(100) rutile vanadium dioxide surface in P42/mnm, thickness t = 6.8 Å | MACE-MPA-0 (machine-learned potential) | γ_surf 0.83 J/m²
CsTlClI in P4mm, (110) surface, 10.5 Å film | DFT-PBE | γ_surf 0.07 J/m²
Al2GeSiO7 in Cm, (010) surface, 3.9 Å film | MACE-MPA-0 (machine-learned potential) | γ_surf 2.13 J/m²
(11-20) hexagonal tungsten disilicide surface, thickness t = 7.6 Å | DFT (LDA) (remark: doubtful: it includes the strain energy of another functional's geometry) | γ_surf 2.42 J/m²
(100) niobium arsenide surface in I41md, thickness t = 3.4 Å | rev-vdW-DF2 (remark: doubtful: it includes the strain energy of another functional's geometry) | γ_surf 1.95 J/m²
Ta2O5 in Cmmm, (110) surface, 11.1 Å film | optB88-vdW | γ_surf 0.87 J/m²
(110) Al3 Co1 Ni2 surface in P4/mmm, thickness t = 6.0 Å | DFT-PBEsol | γ_surf 2.01 J/m²
(100) Ga2 La1 Ni1 surface in Cmmm, thickness t = 4.3 Å | DFT-PBE | γ_surf 1.11 J/m²
(100) O2 S1 Te1 Zr2 surface in P21, thickness t = 17.4 Å | DFT (LDA) | γ_surf 1.08 J/m²
(100) Co4 Fe2 Ni1 surface in C2/m, thickness t = 9.9 Å | MEAM (force field) | γ_surf 2.26 J/m²
(0001) hcp titanium surface, thickness t = 6.8 Å | DFT-PBE (remark: doubtful: it includes the strain energy of another functional's geometry) | γ_surf 2.03 J/m² [observed: Ti (P63/mmc): mean surface energy = 1.7 J/m²]
karrooite (magnesium dititanate), (001) surface, thickness t = 10.1 Å | RPBE (remark: doubtful: it includes the strain energy of another functional's geometry) | γ_surf 0.92 J/m²
GaSn in P63/mmc, (10-10) surface, 7.6 Å film | DFT (LDA) (remark: doubtful: it includes the strain energy of another functional's geometry) | γ_surf 0.59 J/m²
(101) tetragonal BaNi2As2 surface, thickness t = 11.6 Å | DFT-PBE (remark: doubtful: it includes the strain energy of another functional's geometry) | γ_surf 0.57 J/m²
(11-20) wurtzite gallium arsenide surface, thickness t = 12.2 Å | RPBE (remark: doubtful: it includes the strain energy of another functional's geometry) | γ_surf 0.41 J/m² [observed: GaAs (F-43m): surface energy = 0.76 J/m² (single crystal, (110) face, double cantilever beam)]
(110) zinc telluride surface, thickness t = 10.7 Å | LDA+U (remark: doubtful: it includes the strain energy of another functional's geometry) | γ_surf 0.46 J/m² [observed: surface energy = 0.56 J/m² ((110) face, fracture energy, fracture experiments)]
AgCu2 in P-3m1, (10-10) surface, 11.7 Å film | EAM (force field) | γ_surf 1.07 J/m²
(010) Co1 Sc1 Si1 surface in Pnma, thickness t = 7.9 Å | DFT-PBEsol (remark: doubtful: it includes the strain energy of another functional's geometry) | γ_surf 2.29 J/m²
Au in Im-3m, (111) surface, 3.7 Å film | PET-OMat-S (machine-learned potential) | γ_surf 0.98 J/m² [observed: Au (fcc, Fm-3m): mean surface energy = 1.4 J/m²]
(10-10) B1 C1 Fe1 surface in P63mc, thickness t = 7.1 Å | DFT-PBE (remark: doubtful: the cells may differ in a second way, such as a distortion that only some of them made, so their differences needn't come from the stated change) | γ_surf 2.00 J/m²
(110) CsCl-type iron monoaluminide surface, thickness t = 4.0 Å | PET-OMat-S (machine-learned potential) | γ_surf 1.66 J/m²
(110) aluminum nitride surface in Fm-3m, thickness t = 4.3 Å | SevenNet-l3i5 (machine-learned potential) | γ_surf 3.30 J/m²
(001) MnP-type platinum monogermanide surface, thickness t = 15.2 Å | DFT (r2SCAN) | γ_surf 1.23 J/m²
(001) N1 Zr2 surface in P42/mnm, thickness t = 6.6 Å | DFT (LDA) (remark: doubtful: it includes the strain energy of another functional's geometry) | γ_surf 2.69 J/m²
(100) Al2 Ni1 Pt1 surface in Pmn21, thickness t = 8.3 Å | DFT-PBEsol (remark: doubtful: it includes the strain energy of another functional's geometry) | γ_surf 1.88 J/m²
(100) distrontium cuprate surface in Immm, thickness t = 3.6 Å | DFT-PBE | γ_surf 0.81 J/m²
Al4As3Sb in R3m, (11-20) surface, 4.1 Å film | DFT-PBE | γ_surf 0.50 J/m²
(110) aluminum antimonide surface, thickness t = 15.4 Å | DFT-PBE | γ_surf 0.55 J/m²
(11-20) As1 In3 N1 P1 surface in P3m1, thickness t = 7.9 Å | DFT-PBEsol | γ_surf 0.43 J/m²
(10-10) wurtzite cadmium sulfide surface, thickness t = 3.6 Å | r²SCAN+D4 | γ_surf 0.43 J/m²
(11-20) C2 Si1 Zr1 surface in R3m, thickness t = 6.6 Å | SevenNet-l3i5 (machine-learned potential) | γ_surf 1.03 J/m²
(10-10) C2 Hf1 Ta1 surface in R-3m, thickness t = 3.7 Å | DFT-PBE (remark: doubtful: it includes the strain energy of another functional's geometry) | γ_surf 3.02 J/m²